Simulation summary

Within AM05, tetragonal WNi3Ga2 (space group #123) is found to have an atomic volume of 12.1 Å³ per atom.

Within PBEsol, CaCuRuGe2 (space group I-4m2) (remark: without LO-TO splitting) is found to have a highest phonon wavenumber at q = 0 (without LO–TO splitting) of 261 cm-1.

Within AM05, monoclinic Li2CuVS3Se (space group #8) is found to have a Cu3VS3Se–Li3VS3Se mixing energy (R3m endmembers as reference) of -5.449 meV per atom.

Within PET-OMat-S (machine-learned potential), Ca2Ni (space group I4/mcm) is found to have a modulus of rigidity (Hill average) of 18.77 GPa, a Young's modulus (Voigt–Reuss–Hill average) of 47.76 GPa, a C11 of 67.24 GPa, a C12 of 22.38 GPa, a C13 of 21.54 GPa and a C33 of 51.72 GPa.

orthorhombic CrAlSe3 (space group #36) was studied in r2SCAN (remark: doubtful: it includes the strain energy of another functional's geometry), where its ΔEf equals -0.93 eV atom⁻¹.

Within HSEsol, Nb4VC2N3 (space group P-6m2) is found to have an electronic density of states near the Fermi level (within about 0.2 eV) of 0.351 states/eV per atom.

Within WC, hexagonal TiVInC (space group #186) is found to have an electronic density of states near the Fermi level (within about 0.2 eV) of 0.626 states/eV per atom.

Within r2SCAN, rhombohedral Mg2Zn3Se2Te3 (space group #160) is found to have a volumetric mass density of 4.669 g/cc, a nearest-neighbor distance averaged over all atoms of 2.570 Å, a unit-cell parameter a of 4.283 Å and an average of the 4 shortest interatomic distances from the Mg site of 2.692 Å.

TiCo2Ge (space group Fm-3m) (+2% biaxial strain in the (110) plane) was studied in PBEsol, where its atomic volume equals 12.3 Å³ per atom.

Within HSE06, tetragonal NiCu4 (space group #87) (in the PdCu4 lattice) is found to have an electronic density of states near the Fermi level (within about 0.2 eV) of 0.305 states/eV per atom.

Within r2SCAN, hexagonal La2Ni2I (space group #187) is found to have a ΔEf of -0.83 eV atom⁻¹.

tetragonal LiBeP (space group #129) (+1.5% strain along [001], no Poisson relaxation) was studied in mBJ, where its hole eff. mass (directional harmonic avg.) equals 0.411 m_0.

Within HSE12, α-arsenic telluride is found to have a computed minimum vertical band gap of 1.003 eV. Experiment gives As2Te3 (C2/m) a band gap of 1.0 eV (monoclinic, 0 K).

trigonal Bi2STeBr2 (space group #156) was studied in optB88-vdW, where its computed band gap equals 0.99 eV.

Within HSE06+D3, monoclinic YClI2 (space group #12) is found to have a computed band gap of 4.04 eV.

Within PBEsol, hexagonal PtIr2Cu3 (space group #187) (biaxially strained by +0.75% in the (0001) plane) is found to have an atomic volume of 13.3 Å³ per atom.